DFT results

crystal	symmetry	case	functional	remark	compression modulus [GPa]	experimental value
Ge1 Si5 Ta3	No. 5	-	DFT-PBEsol	-	192	-
C4 Hf3 Mo1	No. 139	-	DFT-PBEsol	-	274	-
Co2 Pb5	No. 166	on the lattice of Pt2Pb5	DFT-PBEsol	-	33	-
As1 Au2 P1 Sr2	No. 187	-	GAM	-	50	-
Re1 Ta8	No. 139	-	DFT-PBEsol	-	225	-
Nb4 Pd3	No. 191	-	DFT-r2SCAN	-	206	-
Ge4 S3 Se3 Sn2	No. 8	-	MACE-MPA-0 (machine-learned potential)	doubtful: it relaxed to a cell whose proportions differ from the given one's by over 8%	24	-
Ni2GeSe4	Fd-3m	-	DFT-r2SCAN	-	78	-
Hf3 Se2 Te4	No. 164	-	r2SCAN+D3(BJ)	-	28	-
CaIn2Te4	I422	-	DFT-HSE06	-	26	-
CuZn	Pmmn	-	SevenNet-l3i5 (machine-learned potential)	-	112	CuZn (Pm-3m): bulk modulus 116.2 GPa (298 K, adiabatic)
Co11 Si5	No. 221	-	MACE-MPA-0 (machine-learned potential)	-	246	-
Au2 Co1 Sn2	No. 156	-	DFT-PBEsol	-	114	-
As1 Co1 La1	No. 109	-	DFT-HSE06	-	105	-
H6 Ra1 Sn1	No. 148	-	PET-MAD-S 1.6+D3(BJ) (machine-learned potential)	-	28	-
Nb1 Pt6 V1	No. 123	-	MACE-MPA-0 (machine-learned potential)	-	253	-
K4 O4 Th1	No. 12	-	SevenNet-l3i5+D3(BJ) (machine-learned potential)	-	35	-
Al1 H5 K2	No. 123	-	DFT (LDA)	-	25	-
Ti3Co2PdSi3	Amm2	-	MACE-MPA-0 (machine-learned potential)	-	185	-
Al6N3As2Sb	Cm	-	PET-MAD-S 1.6 (machine-learned potential)	-	106	-
Cr1 N3 V1 Zr1	No. 156	-	PET-OMat-S (machine-learned potential)	-	225	-
Li2 Pt1 Sr1	No. 63	-	DFT-r2SCAN	-	34	-
C2 Se1 Sn1 Ti4	No. 187	-	PET-OMAD-S (machine-learned potential)	-	146	-
Hf2 Nb1 Sb1	No. 123	-	PET-OMat-S (machine-learned potential)	-	125	-